Simulation summary

Compound, Space group, Case, Method, Result, lab value
MoRe2Ti, #225, (110) in-plane biaxial strain of -1%, DFT (PBE), lowest optical-branch frequency at the BZ center (negative for an imaginary mode) 175.2 cm-1, -
BaBiLa, #139, -, MACE-MPA-0 (machine-learned potential), lowest optical-branch frequency at the BZ center (negative for an imaginary mode) 42.31 cm-1, -
Sc2InGaS6, Cm, -, DFT-LDA, lowest optical-branch frequency at the BZ center (negative for an imaginary mode) 61.51 cm-1, -
CuNaS3Th, #63, -, DFT (PBEsol), lowest optical-branch frequency at the BZ center (negative for an imaginary mode) 43.66 cm-1; mean clamped-ion dielectric constant 6.385; polarization-averaged long-wavelength refractive index 2.527, -
ordered Ga0.5Al0.5P, #156, same cell size and shape as GaAlAs2, DFT (PBEsol), lowest optical-branch frequency at the BZ center (negative for an imaginary mode) 98.34 cm-1, -
CdCuS2, #156, -, PET-OMat-S (machine-learned potential), lowest optical-branch frequency at the BZ center (negative for an imaginary mode) 51.76 cm-1, -
CsMgCl3, R-3m, -, MACE-MPA-0 (machine-learned potential), lowest optical-branch frequency at the BZ center (negative for an imaginary mode) 43.06 cm-1, -
Al2CoCu, P4/mmm, +1.6% uniaxial strain along [110], DFT (PBEsol), lowest optical-branch frequency at the BZ center (negative for an imaginary mode) 153.4 cm-1, -
CuAlSSe, R3m, -2.25% biaxial strain in the (11-20) plane, DFT (PBE), lowest optical-branch frequency at the BZ center (negative for an imaginary mode) 53.52 cm-1, -
theta-Al2O3, -, [010] axis strained uniaxially by +0.5%, DFT (PBE), lowest optical-branch frequency at the BZ center (negative for an imaginary mode) 190.7 cm-1, -
Mg3Cd3Sb4, P-42m, -, PET-OMat-S (machine-learned potential), lowest optical-branch frequency at the BZ center (negative for an imaginary mode) -31.63 cm-1, -
FeMnNiPt, #47, -, PET-OMat-S (machine-learned potential), lowest optical-branch frequency at the BZ center (negative for an imaginary mode) 130.3 cm-1, -
Cd5HgS6, #156, -, Stillinger-Weber (force field), lowest optical-branch frequency at the BZ center (negative for an imaginary mode) 39.01 cm-1, -
TaN, P63/mmc, -, DFT (PBE), lowest optical-branch frequency at the BZ center (negative for an imaginary mode) 114.3 cm-1, -
wurtzite AlN, P63mc, "+1% uniaxial strain along [1-100], other dimensions held", DFT (PBEsol), lowest optical-branch frequency at the BZ center (negative for an imaginary mode) 235.6 cm-1; mean clamped-ion dielectric constant 4.583, unstrained AlN (P63mc): electronic permittivity 4.6
NaNbO2S, #123, -, DFT (PBEsol), lowest optical-branch frequency at the BZ center (negative for an imaginary mode) -191.7 cm-1, -